Compound & Space group & System & experiment & Functional & Result \\
\hline
Ac$_{3}$InS$_{6}$ & #36 & - & - & r²SCAN+rVV10 & phononic thermal conductivity κ$_{ph}$ parallel to the crystallographic a axis at 300 K from the BTE at the r2SCAN level 3.17 W m⁻¹ K⁻¹; κ$_{L}$ along b at 300 K (r2SCAN, phonon BTE) 2.85 W m⁻¹ K⁻¹; phonon thermal conductivity along the c axis at 300 K from r2SCAN Boltzmann transport calculations 4.19 W m⁻¹ K⁻¹; mean free path above which phonons carry half of the heat at 300 K (Boltzmann transport, r²SCAN) 95.5 nm; Tr(κ$_{L}$)/3 of the isotopically pure material at 300 K (BTE, r2SCAN functional) 3.41 W m⁻¹ K⁻¹; Γ$_{4ph}$/Γ$_{total}$ of heat-carrying phonons at 300 K (r2SCAN, BTE) 5.4 % \\
Co2Ni3 & I4/mmm & - & Co0.4Ni0.6 (alloy, Fm-3m): density 9 g/cm³ (film, electrodeposited) & DFT (r2SCAN) & density 9.17 g/cc; formation energy ΔE$_{cp}$ relative to the most competing phases 8 meV/atom; density of states at the Fermi level 0.73 per eV per atom \\
LaCuS$_{2}$ & #14 & - & - & DFT (r2SCAN) & magnetic moment per atom 0.00 μB/atom \\
Pd$_{4}$ZnAl$_{3}$ & #166 & - & - & HSE06, intrinsic part, bands filled at 300 K & HSE06 SHC -20 ħ/e S/cm; SHC for spin along the spin-current direction (HSE06) 47 ħ/e S/cm \\
Ba$_{7}$Al$_{4}$Ge$_{9}$ & #42 & - & - & DFT (r2SCAN) & E$_{form}$ -0.62 eV atom⁻¹ \\
BiTaO4 & Pnna & - & - & DFT (r2SCAN) & phononic thermal conductivity κ$_{ph}$ parallel to the crystallographic a axis at 300 K from the BTE at the r2SCAN level 4.24 W m⁻¹ K⁻¹; κ$_{L}$ along b at 300 K (r2SCAN, phonon BTE) 3.16 W m⁻¹ K⁻¹; phonon thermal conductivity along the c axis at 300 K from r2SCAN Boltzmann transport calculations 3.15 W m⁻¹ K⁻¹; mean free path above which phonons carry half of the heat at 300 K (Boltzmann transport, r²SCAN) 8.9 nm; Tr(κ$_{L}$)/3 of the isotopically pure material at 300 K (BTE, r2SCAN functional) 3.53 W m⁻¹ K⁻¹; Γ$_{4ph}$/Γ$_{total}$ of heat-carrying phonons at 300 K (r2SCAN, BTE) 9.3 % \\
As$_{2}$Te$_{2}$Se & #166 & - & - & r²SCAN+rVV10 & calculated Kane energy at the minimum direct band gap 1.01 eV \\
rock-salt magnesium selenide & - & - & MgSe (zinc blende, F-43m): band gap 4.05 eV (300 K) & r²SCAN+rVV10 & calculated minimum direct band gap 3.47 eV \\
CuAl2-type Ta$_{2}$Ni & - & - & - & derived from Eliashberg theory (on r²SCAN's linear response, with PBEsol's spin-orbit correction) & pair-breaking current density in the absence of defects 14.7 MA/cm² \\
ordered CdSn$_{0.5}$Si$_{0.5}$As$_{2}$ & #82 & - & - & r²SCAN+rVV10 & E$_{form}$ -0.18 eV atom⁻¹ \\
Sc3In2Te6 & C2/m & - & - & the Boltzmann equation for a metal (on r²SCAN's electron-phonon coupling, with PBEsol's spin-orbit correction) & electron λ$_{mfp}$ (300 K, r2SCAN, any SOC correction applied) 5.6 nm; phonon-limited electrical resistivity at 300 K 100.00 μΩ-cm; r2SCAN resistivity of a square wire of width 8 nm at 300 K, including any spin-orbit correction 130.0 μΩ-cm; τ$_{Drude}$ (300 K, r2SCAN, SOC-corrected where applicable) 10.7 fs; maximum-to-minimum directional resistivity ratio from r2SCAN with any spin-orbit coupling correction 1.17; phonon-limited resistivity at 300 K along the most conductive direction (r2SCAN, with any spin-orbit correction) 91.06 μΩ-cm \\
Zr$_{5}$Sn$_{3}$N & #193 & - & - & Ziman's formula (on r²SCAN's electron-phonon coupling, with PBEsol's spin-orbit correction) & d ln ρ$_{e}$-ph/dT at T = 300 K (r2SCAN, SOC-corrected where applicable) 0.366 % per K \\
Li$_{2}$MgZrO$_{4}$ & #119 & - & - & DFT (r2SCAN) & density 4.05 g/cc; formation energy ΔE$_{cp}$ relative to the most competing phases 15 meV/atom; E$_{coh}$ 5.69 eV atom⁻¹ \\
FeSi-type OsSi & P213 & - & density 13.71 g/cm³ (FeSi type) & DFT (r2SCAN) & density 13.46 g/cc; formation energy ΔE$_{cp}$ relative to the most competing phases -2 meV/atom; E$_{coh}$ 6.73 eV atom⁻¹ \\
ordered Ge$_{0.5}$Si$_{0.5}$O$_{2}$ & #152 & temperature: 300 & - & hybrid DFT (HSE06) & lattice thermal conductivity along the c axis at 300 K (BTE, HSE06) 7.48 W m⁻¹ K⁻¹ \\
(010)-oriented Nd$_{2}$Pt$_{8}$Si surface & #38 & - & - & DFT (r2SCAN) & surface energy γ 1.76 J/m² \\